DFT results

- Ca2 Mo1 Ni1 O6 (space group R3, No. 146): r2SCAN+U net spin moment 0.00 μB/atom
- Cu1 Se2 Ti1 (space group Cm, No. 8): DFT (r2SCAN) volume 19.4 Å³/atom
- Bi1 F6 Mn1 (space group P-1, No. 2): r2SCAN+U+rVV10 formation energy -2.68 eV atom⁻¹
- Ga1 Ni1 Pt2 (space group I4/mmm, No. 139): DFT (r2SCAN) formation energy -0.45 eV atom⁻¹
- Fe3 Mo1 Y2 (space group R-3m, No. 166): DFT (r2SCAN) formation energy 0.10 eV atom⁻¹
- Be3Al2B3P3O18 (space group P-62c): hybrid DFT (HSE06) computed band gap 7.75 eV
- Sr2CuTaO6 (space group I4/m): r2SCAN+U volume 12.2 Å³/atom
- Na15Zr8O24F (space group Cm): hybrid DFT (HSE06) net spin moment 0.00 μB/atom